With r2SCAN, we obtain for YNbO4 in No. 13 a maximum polar-mode LO frequency ω_LO of 842 cm⁻¹.
Calculations on delafossite-type CuNbN2 with r2SCAN yield a maximum polar-mode LO frequency ω_LO of 685 cm⁻¹.
With r2SCAN, we obtain for Bi2OF4 in C2/c a maximum polar-mode LO frequency ω_LO of 529 cm⁻¹.
With r2SCAN+U and HSE06, we obtain for Zr11VO24 in No. 1 a maximum polar-mode LO frequency ω_LO of 825 cm⁻¹.